First-principles data

MACE-MPA-0 (machine-learned potential) predicts that MoFe₄ (space group #87) has a shear modulus (Hill average) of 73.68 GPa, a Young's modulus (Hill average) of 196.5 GPa, an elastic constant C11 of 284.9 GPa, an elastic constant C12 of 118.2 GPa, an elastic constant C13 of 175.0 GPa and an elastic constant C33 of 266.1 GPa.
SevenNet-0 (machine-learned potential) predicts that V₂CGa (space group #166) has a shear modulus (Hill average) of 49.33 GPa, a Young's modulus (Hill average) of 134.7 GPa, an elastic constant C11 of 238.5 GPa, an elastic constant C12 of 129.5 GPa, an elastic constant C13 of 134.1 GPa and an elastic constant C33 of 233.5 GPa.
PET-OMAD-S (machine-learned potential) predicts that ordered Mg₀.₆Zn₀.₄Se₀.₂Te₀.₈ (space group #160) has a shear modulus (Hill average) of 14.78 GPa, a Young's modulus (Hill average) of 39.53 GPa, an elastic constant C11 of 61.85 GPa, an elastic constant C12 of 29.30 GPa, an elastic constant C13 of 26.95 GPa and an elastic constant C33 of 74.59 GPa.
PET-OMAD-S+D3(BJ) (machine-learned potential) predicts that Hg₇S₆Se (space group #160) has a shear modulus (Hill average) of 12.11 GPa, a Young's modulus (Hill average) of 34.13 GPa, an elastic constant C11 of 84.13 GPa, an elastic constant C12 of 53.35 GPa, an elastic constant C13 of 48.77 GPa and an elastic constant C33 of 89.45 GPa.
EAM (force field) predicts that Ti₂Ni₃Pd₃ (space group #21) has a shear modulus (Hill average) of 25.13 GPa, a Young's modulus (Hill average) of 70.91 GPa, a highest zone-centre vibration of the computed cell of 293.0 cm⁻¹, an energy of mixing from TiPd3 and TiNi3 in the I4/mmm structure of 39.52 meV/atom, a Poisson's ratio (Hill average) of 0.411 and a longitudinal speed of sound in a polycrystal of 4.403 km/s.
PET-MAD-S 1.6 (machine-learned potential) predicts that KMg₄As₃ (space group #166) has a shear modulus (Hill average) of 26.00 GPa, a Young's modulus (Hill average) of 62.37 GPa, an elastic constant C11 of 88.63 GPa, an elastic constant C12 of 29.64 GPa, an elastic constant C13 of 13.79 GPa and an elastic constant C33 of 43.90 GPa.
GFN1-xTB (tight binding) gives ordered Si₀.₅Ge₀.₁Sn₀.₄ (space group #160) a shear modulus (Hill average) of 23.86 GPa, a Young's modulus (Hill average) of 63.91 GPa, an elastic constant C11 of 97.69 GPa, an elastic constant C12 of 50.49 GPa, an elastic constant C13 of 46.88 GPa and an elastic constant C33 of 113.6 GPa.
DFT-PBEsol predicts that Sr2AuAs (space group R-3m) has a shear modulus (Hill average) of 15.93 GPa, a Young's modulus (Hill average) of 40.70 GPa, an energy relative to the Fm-3m structure of 98.12 meV/atom, a Poisson's ratio (Hill average) of 0.278, a longitudinal speed of sound in a polycrystal of 2.929 km/s and a transverse speed of sound in a polycrystal of 1.625 km/s.